Formula  Case  Method  Remark  Result
an extra La atom in hydrogenated amorphous carbon (a-C:H) with 36% H  charge +1, Fermi level at mid-gap, mean over cells' lowest sites  PBEsol on r²SCAN geometries  not checked against measurements; the glass is a bond-switching model; the glass settled further in some cells  E$_{sol}$ (ref. bulk La) 0.64 eV; dissolution energy with respect to a free La atom -4.11 eV
an extra Ru atom in amorphous Al2SiO5  charge +1, Fermi level at mid-gap, mean over cells' lowest sites  r2SCAN  not checked against measurements; a learned potential made the glass  E$_{sol}$ (ref. bulk Ru) 3.69 eV; dissolution energy with respect to a free Ru atom -2.59 eV
additional magnesium atom in the amorphous AlN matrix  total cell charge 0, mean over cells of the lowest-energy site  DD-PBE0 on r²SCAN geometries  not checked against measurements; a learned potential made the glass  dissolution energy with respect to a free Mg atom -0.71 eV
hydrogenated amorphous silicon (a-Si:H) containing 10% hydrogen (H$_{12}$Si$_{108}$ supercell)  one H2 molecule, site of lowest insertion energy in one supercell, nearest atom of the unperturbed glass 2.32 Å from its center, tightest contact H–H 2.17 Å  r²SCAN on r²SCAN+rVV10 geometries  not checked against measurements; a learned potential made the glass  solution energy E$_{sol}$ (gas-phase reference, negative = bound) 0.03 eV
antimony interstitial in hydrogenated SiCN glass, 39 at.% hydrogen  total cell charge 0, mean over cells of the lowest-energy site  r²SCAN+rVV10 on r²SCAN geometries  not checked against measurements; the glass is a bond-switching model; the glass settled further in some cells  E$_{sol}$ (ref. bulk Sb) 1.27 eV; dissolution energy with respect to a free Sb atom -1.52 eV
amorphous Al2O3  one H2O molecule, at one cell's lowest site, centred 2.1 Å from the nearest atom of the undisturbed glass, closest contact H to O 1.37 Å  PBE0-D3(BJ) on r²SCAN+rVV10 geometries  not checked against measurements; a learned potential made the glass; for the intact gas, which may also react with the glass  solution energy E$_{sol}$ (gas-phase reference, negative = bound) -0.67 eV
additional ruthenium atom in the amorphous TiO$_2$ matrix  total cell charge 0, mean over cells of the lowest-energy site  r²SCAN+rVV10 on r²SCAN geometries  not checked against measurements; a learned potential made the glass  E$_{sol}$ (ref. bulk Ru) 2.00 eV; dissolution energy with respect to a free Ru atom -4.67 eV
an extra Rh atom in amorphous HfSiO4  charge 0, mean over cells' lowest sites  r²SCAN+rVV10 on r²SCAN geometries  not checked against measurements; a learned potential made the glass  E$_{sol}$ (ref. bulk Rh) 2.47 eV; dissolution energy with respect to a free Rh atom -3.32 eV